Simulation summary

We ran HSE06 on r²SCAN geometries on a Ga atom (with a share of the trapped electrons; neighbours O at 1.84, 1.84 and 1.87 Å; nearest metal Ga at 2.40 Å; 1.68 Å from the defect) at an O vacancy (charge 0; the missing O was bonded to 2 Ga and 1 Zn; nearest metals Ga at 1.6 Å, Ga at 1.7 Å, Zn at 2.6 Å, Ga at 3.0 Å and Ga at 3.3 Å) in amorphous gallium zinc oxide with an atomic Ga:Zn ratio of 5:1 (remark: such values missed their lab check; a learned potential made the glass) and found that its quadrupole coupling C_Q of ⁷¹Ga is -13.1 MHz and its field-gradient asymmetry η is 0.40. When a Ga atom (bonded to 4 O; 3.87 Å from the defect) at an O vacancy (charge +2; the missing O was bonded to 1 In, 1 Ga and 1 Zn; nearest metals In at 2.1 Å, Ga at 2.4 Å, Zn at 2.7 Å, Ga at 3.6 Å and Ga at 3.7 Å) in InGaZnO4 quenched into the amorphous state at 3 K ps⁻¹ is calculated with HSE06 on r²SCAN geometries (remark: such values missed their lab check; a learned potential made the glass; includes a lasting rearrangement of the glass; the sign means little, as η is near 1), the quadrupole coupling C_Q of ⁷¹Ga is -14.1 MHz. We ran HSE06 on r²SCAN geometries on a Ga atom (bonded to 4 O; 2.38 Å from the defect) at interstitial H (charge +1; as a hydroxyl; nearest metals Zn at 2.3 Å, Ga at 2.4 Å, Zn at 2.5 Å, Ga at 2.7 Å and Ga at 3.2 Å) in amorphous gallium zinc oxide with an atomic Ga:Zn ratio of 2:1 (remark: such values missed their lab check; a learned potential made the glass; includes a lasting rearrangement of the glass) and found that its quadrupole coupling C_Q of ⁷¹Ga is 13.4 MHz. We ran HSE06 on r²SCAN geometries on a Ga atom (bonded to 4 O; 2.62 Å from the defect) at interstitial H (charge -1; as a hydroxyl; nearest metals Zn at 2.5 Å, Ga at 2.6 Å, Ga at 2.6 Å, Zn at 2.7 Å and Zn at 2.9 Å) in amorphous gallium zinc oxide with an atomic Ga:Zn ratio of 1:1 (remark: such values missed their lab check; a learned potential made the glass; metals trap two of the electrons) and found that its quadrupole coupling C_Q of ⁷¹Ga is -17.6 MHz. When a Ga atom (bonded to 4 O; 3.91 Å from the defect) at an O vacancy (charge +2; the missing O was bonded to 1 In and 2 Ga; nearest metals In at 2.1 Å, Ga at 2.2 Å, Ga at 2.4 Å, Ga at 3.0 Å and Ga at 3.7 Å) in amorphous indium gallium oxide with an atomic In:Ga ratio of 1:2 is calculated with r2SCAN (remark: such values missed their lab check; a learned potential made the glass; includes a lasting rearrangement of the glass), the quadrupole coupling C_Q of ⁷¹Ga is 19.2 MHz and the field-gradient asymmetry η is 0.85. When a Ga atom (bonded to 4 O; 3.49 Å from the defect) at an O vacancy holding one H (charge -1; as H on metal; the missing O was bonded to 1 In, 1 Ga and 1 Zn; nearest metals Ga at 1.8 Å, Zn at 2.1 Å, In at 2.6 Å, Zn at 3.0 Å and Ga at 3.2 Å) in amorphous indium gallium zinc oxide with an atomic ratio of In:Ga:Zn = 1:2:1 is calculated with r2SCAN (remark: such values missed their lab check; a learned potential made the glass; it may ionize in a larger cell; metals trap two of the electrons, and in HSE06 such forms are almost never as stable as charge +1), the quadrupole coupling C_Q of ⁷¹Ga is 22.2 MHz and the field-gradient asymmetry η is 0.15. When a Ga atom (bonded to 5 O at 1.82 to 2.10 Å) in amorphous indium gallium zinc oxide with an atomic ratio of In:Ga:Zn = 1:1:4 (quenched structure 6, no defects) is calculated with r²SCAN with semicore states (remark: such values missed their lab check; a learned potential made the glass), the quadrupole coupling C_Q of ⁷¹Ga is -24.7 MHz. When a Ga atom (bonded to 4 O; 2.44 Å from the defect) at an O vacancy with one H 2.2 Å away (charge -1; as H on metal; the missing O was bonded to 2 In and 2 Ga; the metals nearest to the vacant site are In at 1.5 Å, Zn at 1.7 Å, In at 2.3 Å, Ga at 2.8 Å and Ga at 3.7 Å) in amorphous In-Ga-Zn oxide (In:Ga:Zn = 4:2:3) is calculated with LAK on r²SCAN geometries (remark: such values missed their lab check; a learned potential made the glass; metals trap two of the electrons, and in HSE06 such forms are almost never as stable as charge +1), the quadrupole coupling C_Q of ⁷¹Ga is 19.6 MHz. When a Ga atom (bonded to 4 O; 2.30 Å from the defect) at an O vacancy with one H 3.7 Å away (charge -1; as H on metal; the missing O was bonded to 2 Ga and 1 Zn; the metals nearest to the vacant site are Zn at 1.4 Å, In at 1.9 Å, Zn at 2.3 Å, Ga at 3.0 Å and Zn at 3.3 Å) in amorphous indium gallium zinc oxide with an atomic ratio of In:Ga:Zn = 1:1:2 is calculated with LAK on r²SCAN geometries (remark: such values missed their lab check; a learned potential made the glass; metals trap two of the electrons, and in HSE06 such forms are almost never as stable as charge +1), the quadrupole coupling C_Q of ⁷¹Ga is 22.0 MHz. We ran LAK on r²SCAN geometries on a Ga atom (bonded to 4 O; 3.35 Å from the defect) at an O vacancy holding one H (charge -1; as H on metal; the missing O was bonded to 1 Ga and 3 Zn; nearest metals Ga at 1.7 Å, Zn at 1.9 Å, Zn at 2.1 Å, Zn at 2.3 Å and Ga at 3.5 Å) in amorphous gallium zinc oxide with an atomic Ga:Zn ratio of 1:2 (remark: such values missed their lab check; a learned potential made the glass; metals trap two of the electrons, and in HSE06 such forms are almost never as stable as charge +1) and found that its quadrupole coupling C_Q of ⁷¹Ga is 11.1 MHz. We ran HSE06 on r²SCAN geometries on a Ga atom (bonded to 6 O; to 5 O without the defect; 2.84 Å from the defect) at interstitial H (charge -1; as a hydroxyl; nearest metals In at 2.5 Å, In at 2.7 Å, In at 2.8 Å, Ga at 2.8 Å and Ga at 2.9 Å) in amorphous indium gallium zinc oxide with an atomic ratio of In:Ga:Zn = 10:1:1 (remark: such values missed their lab check; a learned potential made the glass; it may ionize in a larger cell; metals trap two of the electrons, and in HSE06 such forms are almost never as stable as charge +1) and found that its quadrupole coupling C_Q of ⁷¹Ga is 19.4 MHz. We ran LAK on r²SCAN geometries on a Ga atom (bonded to 6 O; 2.58 Å from the defect) at interstitial H (charge -1; as a hydroxyl; nearest metals Ga at 2.3 Å, Ga at 2.6 Å, In at 2.7 Å, Ga at 2.8 Å and Ga at 3.1 Å) in amorphous indium gallium oxide with an atomic In:Ga ratio of 1:5 (remark: such values missed their lab check; a learned potential made the glass; metals trap two of the electrons, and in HSE06 such forms are almost never as stable as charge +1) and found that its quadrupole coupling C_Q of ⁷¹Ga is -6.5 MHz. We ran HSE06 on r²SCAN geometries on a Ga atom (bonded to 5 O; 4.00 Å from the defect) at interstitial H (charge +1; as a hydroxyl; nearest metals Ga at 2.4 Å, Ga at 2.5 Å, Ga at 2.7 Å, Ga at 3.0 Å and Ga at 3.5 Å) in glassy Ga2O3 (remark: such values missed their lab check; a learned potential made the glass; includes a lasting rearrangement of the glass) and found that its quadrupole coupling C_Q of ⁷¹Ga is -23.0 MHz. When a Ga atom (bonded to 4 O; 3.22 Å from the defect) at interstitial H (charge +1; as a hydroxyl; nearest metals Ga at 2.3 Å, In at 2.8 Å, Ga at 3.0 Å, Zn at 3.1 Å and Ga at 3.2 Å) in amorphous indium gallium zinc oxide with an atomic ratio of In:Ga:Zn = 1:4:1 is calculated with HSE06 on r²SCAN geometries (remark: such values missed their lab check; a learned potential made the glass; includes a lasting rearrangement of the glass), the quadrupole coupling C_Q of ⁷¹Ga is 9.2 MHz. We ran LAK on r²SCAN geometries on a Ga atom (bonded to 5 O at 1.89 to 2.07 Å) in amorphous In-Ga-Zn oxide (In:Ga:Zn = 2:1:3) (defect-free, quenched sample 5) (remark: such values missed their lab check; a learned potential made the glass) and found that its quadrupole coupling C_Q of ⁷¹Ga is 10.0 MHz. When a Ga atom (bonded to 4 O at 1.82 to 1.93 Å) in amorphous indium gallium zinc oxide with an atomic ratio of In:Ga:Zn = 3:1:1 (quenched structure 7, no defects) is calculated with LAK on r²SCAN geometries (remark: such values missed their lab check; a learned potential made the glass), the quadrupole coupling C_Q of ⁷¹Ga is -15.9 MHz. We ran r2SCAN on a Ga atom (bonded to 4 O; 2.30 Å from the defect) at an O vacancy (charge +2; the missing O was bonded to 2 In and 2 Ga; nearest metals Ga at 2.3 Å, In at 2.3 Å, Ga at 2.4 Å, In at 2.6 Å and Ga at 3.4 Å) in amorphous indium gallium oxide with an atomic In:Ga ratio of 3:1 (remark: such values missed their lab check; a learned potential made the glass; includes a lasting rearrangement of the glass) and found that its quadrupole coupling C_Q of ⁷¹Ga is 28.6 MHz and its field-gradient asymmetry η is 0.51. We ran HSE06 on r²SCAN geometries on a Ga atom (bonded to 5 O; 3.24 Å from the defect) at an O vacancy (charge 0; the missing O was bonded to 3 In and 1 Zn; nearest metals In at 1.9 Å, In at 2.2 Å, Zn at 2.5 Å, In at 2.6 Å and Ga at 3.2 Å) in amorphous indium gallium zinc oxide with an atomic ratio of In:Ga:Zn = 4:1:1 (remark: such values missed their lab check; a learned potential made the glass) and found that its quadrupole coupling C_Q of ⁷¹Ga is -17.7 MHz. We ran r²SCAN with semicore states on a Ga atom (bonded to 5 O at 1.87 to 2.11 Å) in amorphous indium gallium zinc oxide with an atomic ratio of In:Ga:Zn = 2:3:1 (quenched structure 8, no defects) (remark: such values missed their lab check; a learned potential made the glass) and found that its quadrupole coupling C_Q of ⁷¹Ga is -19.9 MHz. When a Ga atom (neighbours O at 1.85, 1.89 and 1.94 Å; H at 1.58 Å; nearest metal In at 3.22 Å; 1.58 Å from the defect) at an O vacancy holding one H (charge +1; as H on metal; the missing O was bonded to 1 In and 2 Ga; nearest metals Ga at 1.9 Å, Ga at 2.5 Å, In at 2.6 Å, In at 2.9 Å and Ga at 3.6 Å) in amorphous In-Ga oxide (In:Ga = 2:1) is calculated with LAK on r²SCAN geometries (remark: such values missed their lab check; a learned potential made the glass), the quadrupole coupling C_Q of ⁷¹Ga is -24.6 MHz and the field-gradient asymmetry η is 0.85. When a Ga atom (neighbours O at 1.80, 1.83, 1.84 and 1.99 Å; nearest metal In at 2.89 Å; 2.34 Å from the defect) at an O vacancy (charge +2; the missing O was bonded to 2 In and 1 Ga; nearest metals Ga at 2.3 Å, In at 2.5 Å, In at 2.6 Å, Zn at 2.9 Å and In at 3.1 Å) in amorphous indium gallium zinc oxide with an atomic ratio of In:Ga:Zn = 3:2:1 is calculated with LAK on r²SCAN geometries (remark: such values missed their lab check; a learned potential made the glass), the quadrupole coupling C_Q of ⁷¹Ga is 29.8 MHz and the field-gradient asymmetry η is 0.35. When a Ga atom (bonded to 5 O; 3.24 Å from the defect) at an O vacancy holding one H (charge -1; as H on metal; the missing O was bonded to 1 In and 2 Ga; nearest metals Ga at 1.7 Å, In at 2.0 Å, Ga at 3.0 Å, Ga at 3.5 Å and Ga at 3.5 Å) in amorphous indium gallium oxide with an atomic In:Ga ratio of 1:1 is calculated with LAK on r²SCAN geometries (remark: such values missed their lab check; a learned potential made the glass; it may ionize in a larger cell; metals trap two of the electrons, and in HSE06 such forms are almost never as stable as charge +1; includes a lasting rearrangement of the glass), the quadrupole coupling C_Q of ⁷¹Ga is 16.7 MHz. We ran r2SCAN on a Ga atom (bonded to 5 O; 3.74 Å from the defect) at an O vacancy holding one H (charge +1; as H on metal; the missing O was bonded to 2 Ga and 1 Zn; nearest metals Ga at 1.8 Å, Ga at 1.8 Å, Zn at 2.6 Å, Zn at 3.2 Å and Ga at 3.4 Å) in amorphous indium gallium zinc oxide with an atomic ratio of In:Ga:Zn = 1:3:6 (remark: such values missed their lab check; a learned potential made the glass) and found that its quadrupole coupling C_Q of ⁷¹Ga is -17.2 MHz and its field-gradient asymmetry η is 0.40.